Computed values

La2Pd4Zn5 (Fmmm); r2SCAN meta-GGA; magnitude of the Pd quadrupole coupling constant 65.4 MHz; highest-frequency Pd NQR line 18.0 MHz
FrLiMgSe2 (I-4m2, tetragonal); r2SCAN+rVV10; ΔEf -1.51 eV per atom